Simulation summary

RPBE gives the Ru vacancy on the Ru/Si-terminated (110) surface of CsCl-type RuSi (unreconstructed surface) (remark: the same calculation in r2SCAN missed its lab check on pure metals' adatoms) a migration energy Em for motion along [001] of 1.82 eV, a sum of formation and migration energies for diffusion along [001], stoichiometric composition at 300 °C of 2.09 eV, a migration barrier across [001] of 2.96 eV and an activation energy for diffusion perpendicular to [001] (formation + migration), stoichiometric crystal at 300 °C of 3.23 eV.

r2SCAN predicts that Pt migration by the interstitial mechanism in WSi2 (I4/mmm) (remark: not checked against measurements) has a migration barrier within the (001) plane of 3.71 eV and an upper-bound activation energy for migration in three dimensions of 4.14 eV.

optB86b-vdW on r²SCAN geometries gives Mo diffusing by the vacancy mechanism in intermetallic RuTi (Pm3̄m) (substitutional on the Ru site, paired with V_Ru) (remark: not checked against measurements; an upper bound; activation energies built on it missed their lab check) an activation energy for migration in three dimensions of 4.13 eV and an E_saddle,max (solute hops) − E_min (solute–vacancy pair) of 3.82 eV.

r2SCAN predicts that the aluminum adatom on a (211)-oriented, Al/Rh-terminated surface of CsCl-structure RhAl (unreconstructed surface) (remark: this method missed its lab check on pure metals' adatoms; this ideal face wouldn't be stable in equilibrium) has a migration energy Em for motion along [011̄] of 1.40 eV and a migration barrier across [011̄] of 1.46 eV.